Calculated properties

Crystal  Symmetry  Theory  Result
Li4BaN2  I41/amd  r2SCAN  calculated VBM–CBM gap 1.07 eV
VRh₄Pt₂  C2/m  r2SCAN  elastic constant C11 451 GPa; elastic constant C12 211 GPa; elastic constant C13 162 GPa; elastic constant C22 406 GPa; elastic constant C23 212 GPa; elastic constant C33 451 GPa
Ni₅S₄  I-42m  r2SCAN  maximum ρλ over the transport axes 15.6 ×10⁻¹⁶ Ω m²; current spin polarisation P 0.0 %
C3H6NNaO4  P21/c  r2SCAN+rVV10  dNN(O–H) 0.98 Å; dNN(C–H) 1.09 Å; dNN(C–O) 1.26 Å; dNN(C–N) 1.28 Å; dNN(Na–O) 2.35 Å
Ni₂HTeO₆  P1  r2SCAN+U shifted to the HSE06 gap  n∞ 2.22; ε_inf 4.93; refractive index at 589 nm 2.73; long-wavelength birefringence 0.454; birefringence Δn at 589 nm 1.249; direct optical absorption onset E_onset at 1 μm⁻¹ 2.14 eV
MoRhPd₂  P4mm  r2SCAN  imaginary dielectric function ε2 (interband only) at 0.5 eV 96; imaginary dielectric function ε2 (interband only) at 0.75 eV 63; imaginary dielectric function ε2 (interband only) at 1 eV 51; imaginary dielectric function ε2 (interband only) at 1.25 eV 43; imaginary dielectric function ε2 (interband only) at 1.5 eV 36; imaginary dielectric function ε2 (interband only) at 2 eV 33
CoPdIrO₆  P-31c  r2SCAN+U  maximum ρλ over the transport axes 764 ×10⁻¹⁶ Ω m²; current spin polarisation P 77 %
AgNbS₃  Cmcm  r2SCAN  4d-projected local density of states at the Fermi level per eV per silver atom 0.010; 4d-projected local density of states at the Fermi level per eV per niobium atom 0.046; 3p-projected local density of states at the Fermi level per eV per sulfur atom 0.016
CrTiWO₆  P4₂nm  r2SCAN+U shifted to the HSE06 gap  calculated E_onset − Eg 0.50 eV; direct optical absorption onset E_onset at 10 μm⁻¹ 2.08 eV; α_dir(589 nm) 13 per μm; maximum theoretical PV efficiency for a 0.5-micrometer-thick absorber (direct absorption only) 20.9 %
K₄Rh₃IrSe₈  R-3m  r2SCAN  heat of formation -0.84 eV/atom
Ca₃Ag₂In  P4/mmm  r2SCAN  Re(ε) at 633 nm -6.7; absorptive part ε2 of the complex permittivity for 633 nm light 6.7
Pt₈Al₂Ge  C2/m  r2SCAN  atomic volume 15.4 Å3/atom
WMo₃  Pm-3n  r2SCAN  mean net atomic charge of W from Bader analysis -0.41 e; mean net atomic charge of Mo from Bader analysis 0.14 e
Hf3Fe8Ga  R3m  r2SCAN  5d-projected local density of states at the Fermi level per eV per hafnium atom 0.40; 3d-projected local density of states at the Fermi level per eV per iron atom 0.45; 4s-projected local density of states at the Fermi level per eV per gallium atom 0.035; 4p-projected local density of states at the Fermi level per eV per gallium atom 0.28
GaAm₂SbO₇  Imma  r2SCAN  per-atom electron population of the occupied Am(5f) states 6.3; centre of gravity of the occupied Am 5f states with respect to the top of the valence band -1.04 eV; per-atom electron population of the occupied Sb(5s) states 0.7; centre of gravity of the occupied Sb 5s states with respect to the top of the valence band -10.13 eV; per-atom electron population of the occupied Sb(5p) states 1.1; centre of gravity of the occupied Sb 5p states with respect to the top of the valence band -6.95 eV
La₂ScHfPt₂  Ibam  r2SCAN  per-atom electron population of the occupied La(5d) states 2.3; occupied La 5d band center relative to the Fermi level -1.53 eV; per-atom electron population of the occupied La(4f) states 0.1; occupied La 4f band center relative to the Fermi level -1.84 eV; per-atom electron population of the occupied Sc(3d) states 1.8; occupied Sc 3d band center relative to the Fermi level -2.02 eV
TaP3  Imm2  r2SCAN  Re(ε) at 633 nm 15; absorptive part ε2 of the complex permittivity for 633 nm light 11
In₇Ga₂Sn₂  C2/m  r2SCAN  principal component of the electric field gradient at the gallium site 1.32 ×10²¹ V/m²; asymmetry parameter of the electric field gradient at Ga 0.18; abs(CQ) for Ga 5.46 MHz; highest nuclear quadrupole resonance frequency of gallium 2.74 MHz; principal component of the electric field gradient at the tin site 5.50 ×10²¹ V/m²; asymmetry parameter of the electric field gradient at Sn 0.04
Cs₂TeBr₄Cl₂  I4/mmm  r2SCAN + SOC  VB spin splitting 0.00 meV; coefficient α of the SOC-induced valence-band spin splitting 0.00 eV Å; spin splitting of the conduction band 0.00 meV; CB spin-splitting coefficient α 0.00 eV Å
K₃YIn₂O₆  C2/m  r2SCAN  mean net atomic charge of K from Bader analysis 0.81 e; mean net atomic charge of Y from Bader analysis 2.20 e; mean net atomic charge of In from Bader analysis 1.86 e; mean net atomic charge of O from Bader analysis -1.39 e
Bi2SnTe4  R-3m  r2SCAN+rVV10  per-atom electron population of the occupied Bi(6s) states 2.0; centre of gravity of the occupied Bi 6s states with respect to the top of the valence band -11.00 eV; per-atom electron population of the occupied Bi(6p) states 2.6; per-atom electron population of the occupied Sn(5s) states 1.9; centre of gravity of the occupied Sn 5s states with respect to the top of the valence band -6.00 eV; per-atom electron population of the occupied Sn(5p) states 1.9
Tl-1201 (TlBa₂CuO₅)  -  r2SCAN  net magnetization 0.027 T; spin polarisation P(EF) -71 %
C₁₅H₉NO₃  P2₁  r2SCAN+rVV10  principal component of the electric field gradient at the nitrogen site -2.56 ×10²¹ V/m²; asymmetry parameter of the electric field gradient at N 0.06; abs(CQ) for N 1.27 MHz; highest nuclear quadrupole resonance frequency of nitrogen 0.967 MHz
KBiP₂S₆  P2₁  r2SCAN  me*[010] 2.4 m_e; electron m* at 2° relative to the a axis 6.6 m_e; electron effective mass in a direction tilted 2 degrees from the perpendicular to the ab plane 28 m_e
BaTbIO₆  P312  r2SCAN shifted to the HSE06 gap  n∞ 1.77; ε_inf 3.15; refractive index at 589 nm 1.80; long-wavelength birefringence 0.058; birefringence Δn at 589 nm 0.062; Abbe value 43
BaCuBi₂  P4/nmm  r2SCAN+rVV10  calculated band gap with SOC 0.00 eV
Cs₆NpO₆  R-3  r2SCAN+U  net magnetization 0.036 T
Sc₂CuAl₉  P4/mmm  r2SCAN  imaginary dielectric function ε2 (interband only) at 3 eV 18; imaginary dielectric function ε2 (interband only) at 5 eV 7.1
CaSc₂Te₄  P2/m  r2SCAN + SOC  VB spin splitting 0.00 meV; coefficient α of the SOC-induced valence-band spin splitting 0.00 eV Å; spin splitting of the conduction band 0.00 meV; CB spin-splitting coefficient α 0.00 eV Å
Ba5Al2Ge7  C2/m  r2SCAN  bulk modulus B0 41 GPa
RbNiUSe₃  Cmcm  HSE06  calculated VBM–CBM gap 1.62 eV
Bi₃SeBr₇  P3m1  r2SCAN+rVV10  calculated minimum direct band gap 2.66 eV; calculated band gap with SOC 1.74 eV